DFT results

When (O2)_i in a-InGaO (In:Ga = 2:1) (at a site beside a void where it rests at charge 0 as a triplet O2 molecule, with O bonded to Ga at 2.33 Å, and O bonded to In at 2.41 Å, Fermi level at the conduction band minimum, against O2 gas) is calculated with DD-PBE0 (remark: a learned potential made the glass; not checked against measurements, and a related check on crystals missed; without dispersion; one site in one model), the E_f (q = 0) is 2.03 eV and the E_f (q = -1) is 0.43 eV.
We ran ωB97X-D3(BJ) on the gas-phase reaction Ti(N(CH3)2)4 + cyclo[CH2SiH2CH2SiH2] → Ti(CH2SiH2CH2SiH2N(CH3)2)(N(CH3)2)3 (second reactant: a molecular model of a carbosilane ring of two Si; surface modeled: a low-k organosilicate) and found that its Hirshfeld charge on Ti in the product is 0.48 e and its Hirshfeld partial charge on Si at the reaction center of the product is 0.35 e.
We ran r2SCAN on r2SCAN+rVV10 geometries on a Cl atom (bonded to 2 Zn of the surface) of reacted MoO2Cl2 (split into ClMoO2 (on Ga and O) and Cl (on Zn)) on bare a-InGaZnO4 (coverage 0.86 × 10¹⁴ cm⁻²) (remark: one small patch, and a learned potential made the glass; other products may be lower) and found that its ground-state q_Bader(Cl) is -0.63 e, its Bader charge of Cl with the core hole (hole charge included) is 0.06 e and its increase in the adsorbate's Bader electron population with the core hole (an overestimate of the charge transfer) is 0.27.
We ran DFT-r2SCAN on CsCl-type OsAl(110) with one adsorbed N atom per cell (102 Å² surface cell) (remark: not checked against measurements; the bare face reconstructs in this cell) and found that its share of surface-reflected electrons that conserve k∥ is 0.60 and its interband reflection probability of electrons is 0.41.
When the reaction Si-H* + Ru(EtCp)2 → Si-Ru(EtCp)* + EtCpH (Ru(EtCp)2 = bis(ethylcyclopentadienyl)ruthenium) at a full inhibitor layer of butylphosphonic acid (bound by BuPO3H2 + H* → PC4H10O3* + H2; 5.1 per nm²) on H-passivated Si(100)-2×1 with each dimer atom bonded to one H (1.18 nm² surface unit cell) is calculated with r2SCAN+rVV10 (remark: not checked against measurements; a surface atom is drawn up, over an unknown barrier; from a constrained structure, not a true saddle; its electronic state is in doubt; other bonds change too), the E_TS relative to the separated reactants is 5.81 eV and the reaction barrier from the adsorbed state is 6.43 eV.
We ran transition-state theory on r2SCAN+rVV10 on the reaction Si-Si + HF → Si-F + H-Si of one molecule with one Si-Si bond in a-SiOₓ (x = 1.75, Si40O70 model) (at one 2.29 Å bond selected for low transition-state energy, attacked Si coordinated by 3 O and 1 Si, leaving Si by 3 O and 1 Si, its other bonds at 100°, 109° and 120° to the breaking bond) (remark: not checked against measurements; the glass is a bond-switching model; other bonds change too; no tunnelling or back reaction) and found that its log10 of the pre-exponential factor in s⁻¹ at 900 °C, including the zero-point contribution is 13.4.
When HfCl4 adsorbed on a full inhibitor layer of acetylacetone (enol) (bound by Hacac → C5H7O2* + ½ H2; 3.4 per nm²), less one molecule per cell, on pristine TiN(100) (1.78 nm² surface unit cell) is calculated with transition-state theory on optB88-vdW//r2SCAN+rVV10 (remark: not checked against measurements; it binds more strongly between the inhibitors; with estimated vibrations), the log10 k_des (k_des in s⁻¹) for desorption of the intact molecule at 150 °C is 12.1 and the log10 k_des (k_des in s⁻¹) for desorption of the intact molecule at 250 °C is 13.0.
We ran rev-vdW-DF2 on the reaction cyclo[C(CH3)CH2CH2CH2CH2]* → cyclo[C(CH3)CH2CH2CH2CH]* + H* on Ir(111) (remark: not checked against measurements) and found that its ΔE_rxn (species adsorbed separately) is -0.42 eV.
When Ge(OMe)4 adsorbed on α-cristobalite SiO2(101) with 4.9 single silanols per nm² (molecularly adsorbed at 0.61 per nm²) is calculated with r2SCAN+rVV10, the shortest hydrogen bond donated by surface O-H groups, H···O distance is 1.79 Å and the largest C-O bond length change, adsorbed minus free molecule is 0.019 Å.
We ran transition-state theory on rev-vdW-DF2//r2SCAN+rVV10 on NH3 adsorbed on a full inhibitor layer of acetic acid (bound by AcOH → C2H3O2* + ½ H2; 7.4 per nm²) on bare tungsten(110) (lateral cell area 1.48 nm², under 10 Pa of gas) (remark: r2SCAN+rVV10 missed its lab check on layers' densities and losses) and found that its log₁₀ of the equilibrium fractional surface coverage of the undissociated molecule at 250 °C, reactions excluded is -8.2.
When a Ga atom (bonded to 4 O; 3.52 Å from the defect) at an O vacancy holding one H (charge -1; as H on metal; the missing O was bonded to 3 Ga; nearest metals Ga at 1.3 Å, Ga at 1.6 Å, Ga at 2.6 Å, Ga at 3.5 Å and Ga at 3.5 Å) in amorphous Ga2O3 is calculated with DFT-r2SCAN (remark: such values missed their lab check; a learned potential made the glass; metals trap two of the electrons, and in HSE06 such forms are almost never as stable as charge +1), the ⁷¹Ga quadrupole coupling constant (C_Q) is -21.1 MHz and the η_Q is 0.57.
We ran ωB97M-V//ωB97X-D3(BJ) on the gas-phase dissociation ZrF(OH)2⁻ → Zr(OH)2⁻ + F (remark: not checked against measurements) and found that its energy of dissociation at 0 K is 6.81 eV.